| Formula | Case | Method | Remark | Result |
|---|---|---|---|---|
| Cl-doped 2H-WS₂ (P63/mmc) with 2.08% of S sites substituted (7.7×10²⁰ cm⁻³) | bulk layered crystal, periodic array of neutral dopants, at the undoped r2SCAN+rVV10 lattice, no spin-orbit coupling | LAK on r2SCAN+rVV10 geometries | not checked against measurements; its carriers are neither clearly free nor bound | share of the conduction band edge on Cl 1.5 %; spin splitting of the conduction band edge (minority minus majority) 0.052 eV |
| bare TiN(100) compared with a-Si₃N₄ terminated by 4.3 NH₂ and 4.3 NH groups per nm² | initial uptake of tricarbonyl(2,3-dimethylbutadiene)ruthenium with no inhibitor, precursor at 10 Pa | transition-state theory on rev-vdW-DF2//r2SCAN+rVV10 (no better than guessing on published processes) | this method missed its lab check on sticking probabilities; first steps on ideal surfaces, not a film's selectivity; one patch of a glass that a learned potential made; the limits are for a further step that takes 1 s or no time; the slab has a lower form; this approach missed its lab check on selectivity; uptake on TiN(100) is rough | lower limit of log10 of the uptake rate on TiN(100) over that on Si3N4 (150 °C) 15.7; lower limit of log10 of the uptake rate on TiN(100) over that on Si3N4 (250 °C) 12.1; lower limit of log10 of the uptake rate on TiN(100) over that on Si3N4 (350 °C) 9.7; upper limit of log10 of the uptake rate on TiN(100) over that on Si3N4 (150 °C) 17.1; upper limit of log10 of the uptake rate on TiN(100) over that on Si3N4 (250 °C) 13.4; upper limit of log10 of the uptake rate on TiN(100) over that on Si3N4 (350 °C) 10.9 |